First-principles data

1. Sr2NiAsO6 [Fm-3m]: PBE+U volume 12.0 A^3/atom
2. hexagonal Zr3Si3N8 [P-6, No. 174]: HSE06@PBE calculated E_g^dir 3.290 eV